AlIn₂As₃ (P3m1, trigonal), using the In₂AlSb₃ cell parameters / GGA-PBEsol / polycrystalline shear modulus in the Voigt-Reuss-Hill approximation 22.82 GPa / Young's modulus (Voigt–Reuss–Hill average) 47.89 GPa / elastic tensor component C11 49.10 GPa / elastic tensor component C12 3.41 GPa / elastic tensor component C13 -0.04 GPa / elastic tensor component C33 54.62 GPa
Ni₃Fe₂Mn (P2/m, monoclinic) / MACE-MPA-0 (machine-learned potential) / polycrystalline shear modulus in the Voigt-Reuss-Hill approximation 85.50 GPa / Young's modulus (Voigt–Reuss–Hill average) 217.3 GPa / polycrystalline Poisson's ratio ν (Hill average) 0.271 / aggregate compressional wave velocity V_P 5.755 km/s / polycrystalline transverse sound velocity 3.226 km/s / Debye temperature Θ_D from the average sound velocity 473.0 K
1T-HfSe₂ (P3̄m1, trigonal) / PBE+D3(BJ) / polycrystalline shear modulus in the Voigt-Reuss-Hill approximation 27.47 GPa / Young's modulus (Voigt–Reuss–Hill average) 66.13 GPa / elastic tensor component C11 121.1 GPa / elastic tensor component C12 23.39 GPa / elastic tensor component C13 9.07 GPa
Mg₂CaAs₂ (P3̄m1, trigonal) / PET-OMAD-S (machine-learned potential) / polycrystalline shear modulus in the Voigt-Reuss-Hill approximation 36.05 GPa / Young's modulus (Voigt–Reuss–Hill average) 87.40 GPa / elastic tensor component C11 102.5 GPa / elastic tensor component C12 34.74 GPa / elastic tensor component C13 25.73 GPa / elastic tensor component C33 82.46 GPa
TaGaBa₂O₆ (P4/mmm, tetragonal) / PET-OMAD-S (machine-learned potential) / polycrystalline shear modulus in the Voigt-Reuss-Hill approximation 97.03 GPa / Young's modulus (Voigt–Reuss–Hill average) 240.2 GPa / polycrystalline Poisson's ratio ν (Hill average) 0.238 / aggregate compressional wave velocity V_P 5.999 km/s / polycrystalline transverse sound velocity 3.518 km/s / Debye temperature Θ_D from the average sound velocity 491.8 K
MgPb₄Se₃Te₂ (R3m, rhombohedral) / PET-OMAD-S (machine-learned potential) / polycrystalline shear modulus in the Voigt-Reuss-Hill approximation 22.88 GPa / Young's modulus (Voigt–Reuss–Hill average) 59.05 GPa / polycrystalline Poisson's ratio ν (Hill average) 0.290 / aggregate compressional wave velocity V_P 3.152 km/s / polycrystalline transverse sound velocity 1.714 km/s / Debye temperature Θ_D from the average sound velocity 186.0 K
MoCd₂C₂ (Imm2, orthorhombic) / MACE-MPA-0 (machine-learned potential) / polycrystalline shear modulus in the Voigt-Reuss-Hill approximation 20.60 GPa / Young's modulus (Voigt–Reuss–Hill average) 56.69 GPa / polycrystalline Poisson's ratio ν (Hill average) 0.376 / aggregate compressional wave velocity V_P 4.114 km/s / polycrystalline transverse sound velocity 1.832 km/s / Debye temperature Θ_D from the average sound velocity 232.0 K
AlIn₂P₂As (P3m1, trigonal) / r2SCAN meta-GGA / polycrystalline shear modulus in the Voigt-Reuss-Hill approximation 37.16 GPa / Young's modulus (Voigt–Reuss–Hill average) 94.88 GPa / elastic tensor component C11 126.2 GPa / elastic tensor component C12 45.36 GPa / elastic tensor component C13 38.27 GPa